Computed values

| Compound | Space group | Case | Functional | Remark | Result |
|---|---|---|---|---|---|
| Sc5C | R-3m | (11-20) surface, 8.1 Å film | HSE06 | doubtful: it includes the strain energy of another functional's geometry | surface energy per unit area 1.6 J m⁻² |
| ZnMg2O3 | P4_2/mmc | Zn-site Cd, substituted fraction x = 1/8 | GGA-PBEsol | - | substitutional energy 1.0 eV |
| Ba2SiS4 | Ama2 | - | HSE06 | - | calculated largest E_g near the Fermi energy 4.098 eV; calculated energy gap between occupied and unoccupied states 4.098 eV |
| hexagonal LiO | - | Li-site Ti (site 2 of 2), substituted fraction x = 1/16 | r²SCAN | - | total spin magnetic moment of the cell 3 μ_B; highest spin magnetic moment among all atomic sites 0.427 μ_B |